Simulation summary

At the DFT (PBEsol) level, the palladium lead selenide Pd₆PbSe₂ (I4mm, #107) shows a clean-limit coherence length of 1624 nm, a product λ⟨ω²⟩ of EPC constant and mean square phonon frequency of 57 meV², a defect-free London length λ_L of 85 nm and a logarithmically averaged phonon energy ħω_log of 8.4 meV.

According to DFT (PBEsol), tin triphosphide (R3̄m, #166) has a clean-limit coherence length of 1340 nm, a product λ⟨ω²⟩ of EPC constant and mean square phonon frequency of 268 meV², a defect-free London length λ_L of 67 nm and a logarithmically averaged phonon energy ħω_log of 17.7 meV.

According to DFT (PBEsol), B1 hafnium(III) nitride has a clean-limit coherence length of 122 nm, a product λ⟨ω²⟩ of EPC constant and mean square phonon frequency of 1095 meV², a superconducting gap variation over the Fermi surface of 44 %, a defect-free London length λ_L of 28 nm and a logarithmically averaged phonon energy ħω_log of 25.7 meV.

At the DFT (PBEsol) level, the Ca-Ac-Tl compound CaAcTl₂ (Fm3̄m, #225) shows a clean-limit coherence length of 221 nm, a product λ⟨ω²⟩ of EPC constant and mean square phonon frequency of 49 meV², a superconducting gap variation over the Fermi surface of 10 %, a defect-free London length λ_L of 49 nm and a logarithmically averaged phonon energy ħω_log of 6.2 meV.

According to DFT (PBEsol), tetratin triphosphide (R3̄m, #166) has a clean-limit coherence length of 4184 nm, a product λ⟨ω²⟩ of EPC constant and mean square phonon frequency of 169 meV², a defect-free London length λ_L of 46 nm and a logarithmically averaged phonon energy ħω_log of 16.6 meV.

According to DFT (PBEsol), the hafnium tantalum selenide HfTaSe (P4/nmm, #129) has a clean-limit coherence length of 489 nm, a product λ⟨ω²⟩ of EPC constant and mean square phonon frequency of 115 meV², a defect-free London length λ_L of 63 nm and a logarithmically averaged phonon energy ħω_log of 13.6 meV.

According to DFT (PBEsol), the hafnium gold antimonide Hf₂AuSb₃ (P4̄m2, #115) has a clean-limit coherence length of 551 nm, a product λ⟨ω²⟩ of EPC constant and mean square phonon frequency of 76 meV², a superconducting gap variation over the Fermi surface of 51 %, a defect-free London length λ_L of 56 nm and a logarithmically averaged phonon energy ħω_log of 10.0 meV.

At the DFT (PBEsol) level, the calcium tin germanide Ca₂SnGe₂ (P4/mbm, #127) shows a clean-limit coherence length of 710 nm, a product λ⟨ω²⟩ of EPC constant and mean square phonon frequency of 105 meV², a defect-free London length λ_L of 58 nm and a logarithmically averaged phonon energy ħω_log of 12.2 meV.